DFT results

[HSE06] RhTe6I3 in R-3c, Ni substituting for Rh, 1 in 4 (remark: doubtful: it includes the strain energy of another functional's geometry): substitution energy = 1.61 eV
[PET-MAD-S 1.6 (machine-learned potential)] NbMoS3Se in P1, Sb substituting for Se, 1 in 6 (remark: doubtful: it includes the strain energy of another functional's geometry): substitution energy = 1.84 eV
[r²SCAN] tetragonal CsKPdH4 in I-4m2, no. 119, Ba_Cs, 1 in every 4 substituted: substitution energy = -0.73 eV
[optPBE-vdW] monoclinic Y3Cu2Ga9 in C2/m, no. 12, Al_Ga (6-fold site), 1 in every 18 substituted (remark: doubtful: it includes the strain energy of another functional's geometry): substitution energy = -0.12 eV
[r2SCAN+rVV10] GaS in R-3m, Ru substituting for S, 1 in 14: substitution energy = 4.68 eV
[LDA] tetragonal AgZn2AlTe4 in I-42m, no. 121, In_Al, 1 in every 4 substituted (remark: doubtful: it includes the strain energy of another functional's geometry): substitution energy = 0.45 eV
[PBEsol] rhombohedral TaVCrC2 in R3m, no. 160, N_C (next to 3 Ta and 3 V), 1 in every 14 substituted: substitution energy = -1.04 eV
[HSE06] cubic Sr2CoNbO6 in Fm-3m, no. 225, S_O, 1 in every 24 substituted (remark: doubtful: it includes the strain energy of another functional's geometry): substitution energy = 4.39 eV
[PET-OMAD-S (machine-learned potential)] trigonal HfZr3Sb2As2 in P3m1, no. 156, Zn_As (next to 6 Zr), 1 in every 8 substituted: substitution energy = 2.28 eV
[HSE06] LuPdSn in P31m, Sc substituting for Lu, 1 in 9: substitution energy = 0.20 eV
[HSE06] tetragonal RuAsO4 in I4_1md, no. 109, H_O (next to 2 As and 1 Ru), 1 in every 16 substituted (remark: doubtful: it includes the strain energy of another functional's geometry): substitution energy = 2.77 eV
[PET-OMat-S (machine-learned potential)] monoclinic Sr2SiS4 in P2_1/m, no. 11, Se_S (site 2 of 3), 1 in every 16 substituted: substitution energy = 0.31 eV
[PBEsol] Pt3AuSb8 in R-3, Sn substituting for Sb (next to 1 Au, 2 Pt and 1 Sb), 1 in 16: substitution energy = -0.13 eV
[r²SCAN] trigonal Y3Pt2AuZn3 in P31m, no. 157, Ni_Pt, 1 in every 6 substituted: substitution energy = 1.95 eV
[SevenNet-0 (machine-learned potential)] trigonal Sr3NbTi2O9 in P-3m1, no. 164, Cl_O (next to 2 Ti), 1 in every 27 substituted: substitution energy = 3.17 eV
[r²SCAN] orthorhombic Pt3AgCu8 in Pmmm, no. 47, Fe_Pt (next to 12 Cu), 1 in every 12 substituted: substitution energy = 1.31 eV
[HSE06] orthorhombic Cd2HgSe2Te in Imm2, no. 44, Bi_Te, 1 in every 5 substituted (remark: doubtful: it includes the strain energy of another functional's geometry): substitution energy = 2.08 eV
[HSE06] güggenite (MgCu2O3), As_O (4-fold site), 1 in every 24 substituted: substitution energy = 4.72 eV
[PBEsol] trigonal Y2PtPd3In2 in P3m1, no. 156, Pb_In (next to 6 Pd), 1 in every 8 substituted: substitution energy = 0.50 eV
[PET-MAD-S 1.6 (machine-learned potential)] orthorhombic Sr2Ag4BiSb3 in C222, no. 21, Si_Sb (4-fold site), 1 in every 9 substituted: substitution energy = 0.68 eV
[HSE06] NiCu7Zn4 in P-1, Fe substituting for Cu (next to 7 Cu, 2 Ni and 3 Zn), 1 in 14 (remark: doubtful: it includes the strain energy of another functional's geometry): substitution energy = 0.21 eV
[MACE-MPA-0 (machine-learned potential)] rhombohedral Zn4SSeTe2 in R3m, no. 160, Br_Se (site 2 of 2), 1 in every 6 substituted: substitution energy = 0.30 eV
[PET-OMAD-S (machine-learned potential)] tetragonal MgHf2Zr in P4mm, no. 99, In_Mg, 1 in every 9 substituted: substitution energy = -0.99 eV
[PBEsol] W2SeTe3, vanadium replacing tungsten (next to 2 Se and 4 Te) in a sheet, 1 in every 12 substituted (remark: doubtful): substitution energy = -0.42 eV
[PBEsol] In2Ga2S3Te3, Se substituting for S (site 1 of 3) in a sheet, 1 in 6: substitution energy = 0.13 eV
[PBEsol] chalcopyrite silver aluminum sulfide, Na_Ag, 1 in every 10 substituted: substitution energy = -1.65 eV
[r2SCAN+rVV10] hexagonal FrScSe2 in P6_3/mmc, no. 194, Ra_Fr, 1 in every 8 substituted (remark: doubtful): substitution energy = -0.20 eV
[r2SCAN+SOC] NbIr in P4/mmm, Sb substituting for Ir, 1 in 16 (remark: doubtful: it includes the strain energy of another functional's geometry): substitution energy = 0.65 eV
[MACE-MPA-0 (machine-learned potential)] chalcopyrite copper gallium telluride, Li_Ga, 1 in every 8 substituted: substitution energy = -0.22 eV
[r²SCAN] monoclinic palladium sulfate in C2/c, no. 15, P_O (site 2 of 2), 1 in every 32 substituted (remark: doubtful: it includes the strain energy of another functional's geometry): substitution energy = 3.01 eV
[PBEsol] trigonal Ti10Si7 in P-31m, no. 162, As_Si (12-fold site), 1 in every 14 substituted: substitution energy = -0.56 eV
[vdW-DF-cx] rhombohedral LiLa2FeO6 in R-3, no. 148, Sc_Fe, 1 in every 4 substituted (remark: not the ground state; doubtful: it includes the strain energy of another functional's geometry): substitution energy = -1.48 eV